DFT results

According to r²SCAN+rVV10, F substituting for O (site 6 of 7) in PbZr3O7 [P21/m] (1 in 28) (remark: doubtful: it includes the strain energy of another functional's geometry) has an energy of substitution of 1.75 eV.
At the PBEsol level, a lutetium-on-scandium substitution (LuSc) in tetragonal Sc2PdAu [P4/mmm] (on 1 of 16 sublattice sites) shows an energy of substitution of 0.01 eV.